First-principles data

In on an InAlP2(001) substrate
functional: r2SCAN with HSE06 band edges
remark: this method failed a lab check: a barrier's change between two contacts on one III–V crystal; this method failed a lab check: a barrier's change between two nitrides or other such compounds on Si or Ge
E_c − E_F at the interface: 1.23 eV
E_F − E_v at the interface: 0.999 eV

tetragonal BaHI(001) grown on cubic GaAs(110)
functional: r2SCAN+rVV10 with HSE06 band edges
valence-band edge of BaHI above that of GaAs: -1.06 eV
conduction-band edge of BaHI above that of GaAs: 1.13 eV

R-3m La2GeI2(0001) on P63/mmc WSe2(0001)
functional: r2SCAN+rVV10
ideal work of separation: 0.237 J/m²
minimum interfacial distance: 3.69 Å
potential step due to the interface dipole: -0.0415 eV

orthorhombic TiB(001)/tetragonal TiAlN2(001) [rock salt (100)] interface
functional: r2SCAN+rVV10
ideal work of separation: 5.39 J/m²
minimum interfacial distance: 1.51 Å
work function difference (TiB minus TiAlN2): 2.21 eV

rhombohedral Bi2Se3(0001)/orthorhombic CsS(101) interface
functional: r2SCAN+rVV10
ideal work of separation: 0.246 J/m²
minimum interfacial distance: 3.63 Å
potential step due to the interface dipole: 2.01 eV

bilayer with In2Se3-tet on top of PtS2
functional: HSE06 with r2SCAN's spin-orbit shift
computed bandgap of PtS2: 2.62 eV
computed bandgap of In2Se3-tet: 1.50 eV

monoclinic La3BiO6 (#11)
functional: r2SCAN meta-GGA
magnetization M: 0.00 μB/atom

cubic GeTe(111) grown on trigonal CaZn2As2(0001)
functional: r2SCAN+rVV10 with HSE06 band edges
valence-band edge of GeTe above that of CaZn2As2: -0.194 eV
conduction-band edge of GeTe above that of CaZn2As2: -1.13 eV